{"compound": "SrBaAs6", "space_group": "Cm, #8", "system": "p-type conduction", "method": "r2SCAN + SOC", "remark": "The undoped crystal's own electrons and holes change the coefficient by 10 μV/K or more up to 10²⁰ per cm³ at 300 K, up to 10²⁰ at 600 K and up to 10²⁰ at 900 K, and the second set's often at heavier doping and lower temperature too. Those values, of which some even have their sign reversed, hang on the overlap, and on giving electrons and holes the same relaxation time. r2SCAN can close a real gap. HSE06 gives these bands a gap of 0.03 eV", "thermoelectric power (TEP) at 300 K with doping of 1e+18 per cubic centimetre [uV/K]": 12, "thermoelectric power (TEP) at 300 K with doping of 1e+19 per cubic centimetre [uV/K]": 14, "thermoelectric power (TEP) at 300 K with doping of 1e+20 per cubic centimetre [uV/K]": 25, "thermoelectric power (TEP) at 300 K with doping of 1e+21 per cubic centimetre [uV/K]": 11}
{"compound": "CrGaZnO4", "space_group": "Imma, #74", "system": "calculated at 600 K", "method": "r2SCAN+U", "cubic anharmonic force as a percentage of the harmonic force at classical thermal displacements": 21, "four-phonon share of heat-carrying phonon scattering in per cent": 8, "tunnelling contribution as a percentage of thermal conductivity": 4}
{"compound": "TaCuO3F", "space_group": "P-1, #2", "method": "DFT-r2SCAN", "cV(298 K) [J/g·K]": 0.371}
{"compound": "sodium aluminium diphosphate", "space_group": "P21/c, #14", "system": "n-type carriers", "method": "r2SCAN + SOC", "thermoelectric power (TEP) at 300 K with doping of 1e+18 per cubic centimetre [uV/K]": -405, "thermoelectric power (TEP) at 300 K with doping of 1e+19 per cubic centimetre [uV/K]": -214, "thermoelectric power (TEP) at 300 K with doping of 1e+20 per cubic centimetre [uV/K]": -69}
{"compound": "AgBi2CuO2Se2", "space_group": "P-4m2", "method": "DFT-r2SCAN", "remark": "has imaginary modes", "most negative phonon frequency [1/cm]": -46, "max. phonon frequency [1/cm]": 492, "highest Γ-point LO phonon wavenumber [1/cm]": 491}
{"compound": "Sn2TeSe6", "space_group": "C2/m, #12", "method": "r2SCAN+rVV10 and r2SCAN", "dimensionless Fröhlich coupling strength for electrons": 0.825, "conduction-band polaron binding energy [meV]": 17, "electron effective mass including polaronic renormalisation [m0]": 0.41, "αh": 0.999, "h⁺ polaron binding energy [meV]": 20, "polaron-renormalised hole mass [m0]": 0.67}
{"compound": "lithium ditungstate", "space_group": "P-1, #2", "system": "calculated at 300 K", "method": "DFT-r2SCAN", "heat-carrier mean free path (median) [nm]": 53, "median speed of heat-carrying phonons [km/s]": 2.3, "median lifetime of the phonons responsible for heat conduction [ps]": 21}
{"compound": "In2SnSiP4", "space_group": "Fmm2", "method": "DFT-r2SCAN", "average second-order on-site IFC of In atoms [N/m]": 119, "average second-order on-site IFC of Sn atoms [N/m]": 95, "average second-order on-site IFC of Si atoms [N/m]": 225, "average second-order on-site IFC of P atoms [N/m]": 157}